First-principles data

## bare ruthenium(0001), tricarbonyl(1,3-cyclohexadiene)ruthenium adsorbed on a full inhibitor layer of trimethoxy(propyl)silane (bound by Si(nPr)(OMe)3 → SiC6H15O3* + ½ H2; 1.9 per nm²), less one molecule per cell,, 1.57 nm² of surface per supercell
optB88-vdW//r2SCAN+rVV10 results
remark: not checked against measurements
molecular adsorption energy, E(surface + molecule) − E(surface) − E(molecule): -1.19 eV

## methylated amorphous SiO2 with 2.8 Si-CH3/nm² and 1.4 OH/nm² (model of SiOCH), Si2Cl6 adsorbed, 1.45 nm² of surface per supercell
ωB97M-V//r2SCAN+rVV10 results
remark: not checked against measurements; one patch of a glass that a learned potential made; the slab may have a lower form
molecular adsorption energy, E(surface + molecule) − E(surface) − E(molecule): -0.60 eV

## bare Mo(110), butanoic acid adsorbed, 1.12 nm² cell
rev-vdW-DF2//r2SCAN+rVV10 results
remark: this method missed its lab check on desorption
molecular adsorption energy, E(surface + molecule) − E(surface) − E(molecule): -1.79 eV

## bare tungsten(110), bis(ethylcyclopentadienyl)ruthenium adsorbed on a full inhibitor layer of acetic acid (bound by AcOH → C2H3O2* + ½ H2; 7.4 per nm²), less one molecule per cell,, 1.48 nm² of surface per supercell
rev-vdW-DF2//r2SCAN+rVV10 results
remark: not checked against measurements
molecular adsorption energy, E(surface + molecule) − E(surface) − E(molecule): -0.36 eV

## amorphous Al2O3 with 7.2 OH per nm², MoO2Cl2 adsorbed on a full inhibitor layer of acetylacetone (enol) (bound by Hacac + OH* → C5H7O2* + H2O; 3.6 per nm²), less one molecule per cell,, 1.11 nm² cell
HSE06-D3(BJ)//r2SCAN+rVV10 results
remark: not checked against measurements; it binds more strongly between the inhibitors; one patch of a glass that a learned potential made; the slab has a lower form
molecular adsorption energy, E(surface + molecule) − E(surface) − E(molecule): -0.47 eV

## bare TiN(100), RuO4 adsorbed on a full inhibitor layer of butanal (bound by butanal → C4H7O* + ½ H2; 5.6 per nm²), 1.78 nm² cell
rev-vdW-DF2//r2SCAN+rVV10 results
remark: not checked against measurements; the adsorbed precursor is ionized, so this holds only at about one per cell
molecular adsorption energy, E(surface + molecule) − E(surface) − E(molecule): -0.85 eV

## amorphous Si3N4 surface with 4.3 NH2 nm⁻² and 4.3 NH nm⁻², tetrakis(dimethylamido)hafnium adsorbed on a full inhibitor layer of hexafluoroacetylacetone (enol) (bound by Hhfac + NH2* → C5HO2F6* + NH3; 1.7 per nm²), 1.16 nm² of surface per supercell
optB88-vdW//r2SCAN+rVV10 results
remark: not checked against measurements; one patch of a glass that a learned potential made; the slab has a lower form
molecular adsorption energy, E(surface + molecule) − E(surface) − E(molecule): -0.99 eV

## bare copper(111), tetrakis(dimethylamido)hafnium adsorbed on a full inhibitor layer of ethanol (bound by EtOH → C2H5O* + ½ H2; 4.7 per nm²), 1.48 nm² of surface per supercell
r2SCAN+rVV10 results
remark: not checked against measurements
molecular adsorption energy, E(surface + molecule) − E(surface) − E(molecule): -0.64 eV